DFT results

an isolated pair of neutral N and Ta atoms, lowest electronic state found, spin-unrestricted
functional: scalar-relativistic r2SCAN
⟨S**2⟩ at r = 0.5 Å: 2.00
⟨S**2⟩ at r = 0.6 Å: 2.00
⟨S**2⟩ at r = 0.7 Å: 2.23
⟨S**2⟩ at r = 0.8 Å: 6.00
⟨S**2⟩ at r = 0.9 Å: 2.45
⟨S**2⟩ at r = 1 Å: 2.00

bare Ge(100), with buckled dimers (p(2×2)), surface Ge atom (bonded to 3 Ge, and to O of the adsorbate; 0.5 Å below the adsorbate-free surface's top heavy atom) beside the adsorbed product of the step MoO2Cl2 → MoO2Cl* + Cl*, coverage 0.78 per nm²
functional: PBEsol ΔSCF on r2SCAN+rVV10 geometries
remark: its lab check passed, but had no case like this; a 3p hole stands in for the 3d one; the product may have lower forms
E_B(Ge 3d5/2) (adsorbate-free surface E_vac = 0, calibrated to one experimental line): 34.16 eV
Ge 3d5/2 core-level shift with respect to the substrate line: 0.34 eV

gas-phase ligand-exchange reaction TaCl5 + SiH2I2 → TaCl4I + SiH2ClI
functional: CCSD(T)//ωB97X-D3(BJ)
remark: not checked against measurements; its basis overbinds saddles with such heavy atoms, so the barrier is probably too low
activation enthalpy ΔH‡ at 298 K for the singlet pathway from isolated reactants: 60.6 kJ mol⁻¹

CH3C(CH)C(CH2)CH3 adsorbate on Ru/Si-terminated RuSi(110) in the CsCl structure
functional: RPBE//rev-vdW-DF2
remark: the same calculation in rev-vdW-DF2 missed its lab check
formation energy relative to CH4(g) and H2(g): 7.17 eV

gas-phase reaction Mg(EtCp)2 + H2O → Mg(EtCp)(OH) + EtCpH
functional: transition-state theory on CCSD(T)//PBE0-D3(BJ)
remark: not checked against measurements; the saddle lies below the separated products; the barrier from the reactants' complex may be much higher
log10 of the rate per molecule in s⁻¹ at a co-reactant partial pressure of 100 Pa and 200 °C: 0.1
log10 of the rate per molecule in s⁻¹ at a co-reactant partial pressure of 100 Pa and 300 °C: 0.5
log10 of the rate per molecule in s⁻¹ at a co-reactant partial pressure of 100 Pa and 400 °C: 0.9

Ruddlesden-Popper Sr3Ti2O7 with 2 K_Sr + 2 Ta_Ti in a supercell of 2 formula units, lowest arrangement found, stress-free, space group C2, the ideal Ruddlesden-Popper cell's axes a ≤ b
functional: DFT (PBEsol)
remark: the same calculation in PBEsol on the r2SCAN+rVV10 structure missed its lab check
high-frequency dielectric constant along a: 4.90
relative permittivity at optical frequencies for E ∥ b: 4.90
optical permittivity ε_∞ along c: 4.47

*W(OH)Cl4 → *WOCl4 + *H over W(110)
functional: RPBE//rev-vdW-DF2
remark: this method puts whole depositions too far uphill
reaction energy relative to isolated adsorbed species, without coadsorbate interactions: -0.69 eV

layered hexagonal (held flat) AlN with compensating vacancies on 4.17% of the cation sites and compensating vacancies on 4.17% of the N sites, stress-free, Al46N46 cell
functional: DFT (PBEsol)
remark: not checked against measurements
relative energy with respect to the wurtzite phase: 111.7 meV per formula unit

the gas-phase dissociation ZnCl2(AsH3)⁻ → ZnCl(AsH3) + Cl⁻
functional: ωB97M-V//ωB97X-D3(BJ)
remark: not checked against measurements
energy of dissociation at 0 K: 1.85 eV

HZO [Pc], missing O atom, polar orthorhombic phase, Hf and Zr in alternate (001) planes, charge +1, spin 1/2, on the O site with 1 Hf and 2 Zr at a mean 2.11 Å, about C1 symmetry, nucleus: Zr with 6 O at 2.10 to 2.22 Å, with the most spin
functional: PBEsol on HSE06 geometries
remark: the isotropic part is numerically unsure by about 3 MHz; the isotropic part lacks core polarization
⁹¹Zr isotropic hyperfine coupling constant: -117 MHz

adsorbate-free Mo (110) facet, surface Mo atom (bonded to 10 Mo, and to 2 C and Ru of the adsorbate; 0.1 Å above the adsorbate-free surface's top heavy atom; one of 2 alike) beside intact adsorbed RuCp2, coverage 0.89 per nm²
functional: RPBE ΔSCF on r2SCAN+rVV10 geometries
remark: its lab check passed, but had no case like this; partly dissociated, with a bond stretched by over 18%
Mo 3d5/2 binding energy (referenced to the Fermi level, calibrated to one measured line): 227.80 eV
Mo 3d5/2 core-level shift with respect to the substrate line: -0.10 eV

Cl_O defect in a-In-Ga-Zn-O with a cation ratio of In:Ga:Zn = 2:2:1, at an O site originally bonded to Ga at 1.82 Å, Ga at 1.86 Å, Zn at 1.95 Å, Fermi level at the conduction band minimum, against ½Cl2 and ½O2
functional: HSE06 (relaxed in HSE06)
remark: a learned potential made the glass; not checked against measurements; one site in one model; includes a lasting rearrangement of the glass
formation energy in charge state -1: 3.05 eV